Simulation summary

With r2SCAN+rVV10, we obtain for BiAuBa$_2$ (Fm-3m, #225) a root-mean-square displacement of Ba along one axis at 298 K of 0.127 Å, a root-mean-square displacement of Au along one axis at 298 K of 0.195 Å and a root-mean-square displacement of Bi along one axis at 298 K of 0.118 Å. Calculations on MnMgSi$_2$O$_6$ (C2/c, #15) with r2SCAN+U yield a root-mean-square displacement of Mg along one axis at 298 K of 0.089 Å, a root-mean-square displacement of Mn along one axis at 298 K of 0.078 Å, a root-mean-square displacement of Si along one axis at 298 K of 0.069 Å and a root-mean-square displacement of O along one axis at 298 K of 0.090 Å. Calculations on AlGa$_7$Sb$_8$ (F-43m, #216) with r2SCAN+rVV10 yield a root-mean-square displacement of Ga along one axis at 298 K of 0.107 Å, a root-mean-square displacement of Al along one axis at 298 K of 0.106 Å and a root-mean-square displacement of Sb along one axis at 298 K of 0.099 Å. With DFT (r2SCAN), we obtain for Ag6SnF12 (R-3) a root-mean-square displacement of Ag along one axis at 298 K of 0.142 Å, a root-mean-square displacement of Sn along one axis at 298 K of 0.113 Å and a root-mean-square displacement of F along one axis at 298 K of 0.179 Å. Calculations on Ga$_2$Mg$_2$BaN$_4$ (Cm, #8) with DFT (r2SCAN) yield a root-mean-square displacement of Ba along one axis at 298 K of 0.081 Å, a root-mean-square displacement of Mg along one axis at 298 K of 0.074 Å, a root-mean-square displacement of Ga along one axis at 298 K of 0.064 Å and a root-mean-square displacement of N along one axis at 298 K of 0.072 Å. Calculations on monticellite (MgCaSiO$_4$) with DFT (r2SCAN) yield a root-mean-square displacement of Ca along one axis at 298 K of 0.075 Å, a root-mean-square displacement of Mg along one axis at 298 K of 0.078 Å, a root-mean-square displacement of Si along one axis at 298 K of 0.065 Å and a root-mean-square displacement of O along one axis at 298 K of 0.078 Å. With DFT (r2SCAN), we obtain for pyrite-type ZnSe$_2$ a root-mean-square displacement of Zn along one axis at 298 K of 0.133 Å and a root-mean-square displacement of Se along one axis at 298 K of 0.091 Å. Calculations on Fe$_5$O$_8$ (C2/m, #12) with r2SCAN+U yield a root-mean-square displacement of Fe along one axis at 298 K of 0.074 Å and a root-mean-square displacement of O along one axis at 298 K of 0.081 Å. With DFT (r2SCAN), we obtain for OsCeSi (P4/nmm, #129) a root-mean-square displacement of Ce along one axis at 298 K of 0.081 Å, a root-mean-square displacement of Os along one axis at 298 K of 0.069 Å and a root-mean-square displacement of Si along one axis at 298 K of 0.077 Å. With r2SCAN+U, we obtain for Mn$_2$HPO$_3$F$_2$ (Pnma, #62) a root-mean-square displacement of Mn along one axis at 298 K of 0.090 Å, a root-mean-square displacement of H along one axis at 298 K of 0.159 Å, a root-mean-square displacement of P along one axis at 298 K of 0.083 Å, a root-mean-square displacement of O along one axis at 298 K of 0.104 Å and a root-mean-square displacement of F along one axis at 298 K of 0.113 Å. With DFT (r2SCAN), we obtain for MnFe2Sn3 (Cmmm) a root-mean-square displacement of Mn along one axis at 298 K of 0.075 Å, a root-mean-square displacement of Fe along one axis at 298 K of 0.075 Å and a root-mean-square displacement of Sn along one axis at 298 K of 0.086 Å. With r2SCAN+rVV10, we obtain for HfAg$_2$Cs$_2$S$_4$ (C222, #21) a root-mean-square displacement of Cs along one axis at 298 K of 0.159 Å, a root-mean-square displacement of Ag along one axis at 298 K of 0.156 Å, a root-mean-square displacement of Hf along one axis at 298 K of 0.097 Å and a root-mean-square displacement of S along one axis at 298 K of 0.123 Å.